Within DFT (r2SCAN), Bi2Ge3O9 (space group P63/m) is found to have a D_calc of 6.16 g cm⁻³, an energy above the lowest-energy combination of other phases of 21 meV/atom and a cohesion energy of 4.63 eV per atom. Mg11GeSe8S4 (space group R-3m) was studied in DFT (r2SCAN), where its modulus of elasticity in shear equals 43 GPa and its Young's modulus equals 106 GPa. CsNdTeSe (space group R3m) was studied in DFT (r2SCAN), where its average volume per atom equals 38.3 A^3/atom. Within DFT (r2SCAN), the (0001) face of KY2AuO4 (space group P-3m1) is found to have an ionization energy of 1.25 eV. Mo5Si3C (space group P63/mcm) was studied in DFT (r2SCAN), where its enthalpy of formation equals -0.32 eV per atom. AlBF6 (space group Fm-3m) was studied in DFT (r2SCAN), where its modulus of elasticity in shear equals 79 GPa and its Young's modulus equals 204 GPa. Within DFT (r2SCAN), TiTa2C3 (space group I4/mmm) is found to have a net spin moment of 0.00 Bohr magnetons per atom. Within hybrid DFT (HSE06), KCdP (space group P63/mmc) is found to have a calculated minimum direct energy gap of 1.03 eV. Co4Zn2N (space group Cmmm) was studied in DFT (r2SCAN), where its modulus of elasticity in shear equals 91 GPa and its Young's modulus equals 235 GPa. The (011) face of gamma-cesium tin bromide was studied in r²SCAN+rVV10 (remark: perhaps lowered by a distortion), where its surface energy equals 0.17 J/m2. Within hybrid DFT (HSE06), Li11Sr4Ca4CuP4N16 (space group P1) is found to have a net spin moment of 0.00 Bohr magnetons per atom. Nb3Sn2C2 (space group R-3m) was studied in DFT (r2SCAN), where its enthalpy of formation equals -0.39 eV per atom. Within r²SCAN+rVV10, PdPt4Te8 (space group P-3m1) is found to have an enthalpy of formation of -0.36 eV per atom. Within DFT (r2SCAN), KSc6Hf2N9 (space group P-3m1) is found to have a calculated minimum direct energy gap of 1.62 eV. AgHgTeI (space group Pmma) was studied in HSE06+D3, where its calculated minimum direct energy gap equals 1.90 eV and its D_calc equals 7.43 g cm⁻³. The (110) face of RuTeSe (space group Pmn21) was studied in DFT (r2SCAN), where its surface energy equals 0.78 J/m2.